Calculated properties

Hf3PN6 (space group Cmc21) by r2SCAN → Im ε_inter at ħω = 3 eV 1.4, Im ε_inter at ħω = 5 eV 5.1
ScCoGa4 (space group Cmcm) by r2SCAN → Im ε_inter at ħω = 0.5 eV 55, Im ε_inter at ħω = 0.75 eV 48, Im ε_inter at ħω = 1 eV 38, Im ε_inter at ħω = 1.25 eV 35, Im ε_inter at ħω = 1.5 eV 28, Im ε_inter at ħω = 2 eV 27
Cu9S8 (space group Fm-3m) by r2SCAN → Im ε_inter at ħω = 0.5 eV 70, Im ε_inter at ħω = 0.75 eV 22, Im ε_inter at ħω = 1 eV 6.5, Im ε_inter at ħω = 1.25 eV 2.2, Im ε_inter at ħω = 1.5 eV 1.6, Im ε_inter at ħω = 2 eV 2.4
Li2BaSi (space group Pmmn) by r2SCAN → Im ε_inter at ħω = 0.5 eV 0.68, Im ε_inter at ħω = 0.75 eV 2.0, Im ε_inter at ħω = 1 eV 2.9, Im ε_inter at ħω = 1.25 eV 6.7, Im ε_inter at ħω = 1.5 eV 16, Im ε_inter at ħω = 2 eV 14
Pd2Al13 (space group P-1) by r2SCAN → Im ε_inter at ħω = 0.5 eV 206, Im ε_inter at ħω = 0.75 eV 116, Im ε_inter at ħω = 1 eV 75, Im ε_inter at ħω = 1.25 eV 52, Im ε_inter at ħω = 1.5 eV 43, Im ε_inter at ħω = 2 eV 28
Ba2CaPtO6 (space group Fm-3m) by r2SCAN → Im ε_inter at ħω = 0.5 eV 3.1, Im ε_inter at ħω = 0.75 eV 1.3, Im ε_inter at ħω = 1 eV 2.7, Im ε_inter at ħω = 1.25 eV 2.9, Im ε_inter at ħω = 1.5 eV 8.9, Im ε_inter at ħω = 2 eV 2.1
LaAuSe (space group P4/nmm) by r²SCAN+rVV10 → Im ε_inter at ħω = 3 eV 8.5, Im ε_inter at ħω = 5 eV 9.3
Y4SnSbTe2 (space group P2/m) by r²SCAN+rVV10 → Im ε_inter at ħω = 3 eV 8.6, Im ε_inter at ħω = 5 eV 8.9
FeCoIr2 (space group P4/mmm) by r2SCAN → Im ε_inter at ħω = 0.5 eV 103, Im ε_inter at ħω = 0.75 eV 89, Im ε_inter at ħω = 1 eV 68, Im ε_inter at ħω = 1.25 eV 54, Im ε_inter at ħω = 1.5 eV 56, Im ε_inter at ħω = 2 eV 48
YSc2Rh3 (space group P4/mmm) by r2SCAN → Im ε_inter at ħω = 0.5 eV 87, Im ε_inter at ħω = 0.75 eV 49, Im ε_inter at ħω = 1 eV 36, Im ε_inter at ħω = 1.25 eV 22, Im ε_inter at ħω = 1.5 eV 15, Im ε_inter at ħω = 2 eV 11
ScMgCu4 (space group F-43m) by r2SCAN → Im ε_inter at ħω = 0.5 eV 108, Im ε_inter at ħω = 0.75 eV 58, Im ε_inter at ħω = 1 eV 54, Im ε_inter at ħω = 1.25 eV 41, Im ε_inter at ħω = 1.5 eV 20, Im ε_inter at ħω = 2 eV 16
AgIn4Sn (space group Fddd) by r2SCAN → Im ε_inter at ħω = 3 eV 6.1, Im ε_inter at ħω = 5 eV 1.7
Ca2Pt3InSi4 (space group P-4m2) by r2SCAN → Im ε_inter at ħω = 0.5 eV 60, Im ε_inter at ħω = 0.75 eV 34, Im ε_inter at ħω = 1 eV 19, Im ε_inter at ħω = 1.25 eV 16, Im ε_inter at ħω = 1.5 eV 15, Im ε_inter at ħω = 2 eV 11
Sr2Ir3 (space group Cmce) by r2SCAN → Im ε_inter at ħω = 3 eV 13, Im ε_inter at ħω = 5 eV 6.0
PtGa (space group P63/mmc) by r2SCAN → Im ε_inter at ħω = 3 eV 12, Im ε_inter at ħω = 5 eV 10
PdZn2In (space group P63/mmc) by r2SCAN → Im ε_inter at ħω = 0.5 eV 21, Im ε_inter at ħω = 0.75 eV 11, Im ε_inter at ħω = 1 eV 9.1, Im ε_inter at ħω = 1.25 eV 17, Im ε_inter at ħω = 1.5 eV 17, Im ε_inter at ħω = 2 eV 28
Ho2Au2In (space group P4/mbm) by r2SCAN → Im ε_inter at ħω = 3 eV 13, Im ε_inter at ħω = 5 eV 5.2
Au5In (space group R32) by r2SCAN → Im ε_inter at ħω = 3 eV 7.2, Im ε_inter at ħω = 5 eV 4.6
SrCaAgZn (space group F-43m) by r2SCAN → Im ε_inter at ħω = 3 eV 6.8, Im ε_inter at ħω = 5 eV 3.9
In4Sb3Se (space group I-42m) by r²SCAN+rVV10 → Im ε_inter at ħω = 3 eV 12, Im ε_inter at ħω = 5 eV 9.6
BaSr2Ga2Ge2 (space group Immm) by r2SCAN → Im ε_inter at ħω = 0.5 eV 6.5, Im ε_inter at ħω = 0.75 eV 5.3, Im ε_inter at ħω = 1 eV 8.2, Im ε_inter at ħω = 1.25 eV 10, Im ε_inter at ħω = 1.5 eV 13, Im ε_inter at ħω = 2 eV 13
SrMgPdAg (space group R3m) by r2SCAN → Im ε_inter at ħω = 0.5 eV 55, Im ε_inter at ħω = 0.75 eV 64, Im ε_inter at ħω = 1 eV 28, Im ε_inter at ħω = 1.25 eV 13, Im ε_inter at ħω = 1.5 eV 7.6, Im ε_inter at ħω = 2 eV 4.9
Zr2Co2Al (space group P4/mbm) by r2SCAN → Im ε_inter at ħω = 0.5 eV 79, Im ε_inter at ħω = 0.75 eV 52, Im ε_inter at ħω = 1 eV 35, Im ε_inter at ħω = 1.25 eV 30, Im ε_inter at ħω = 1.5 eV 32, Im ε_inter at ħω = 2 eV 25
ScFe2Ge2 (space group I4/mmm) by r2SCAN → Im ε_inter at ħω = 3 eV 11, Im ε_inter at ħω = 5 eV 9.7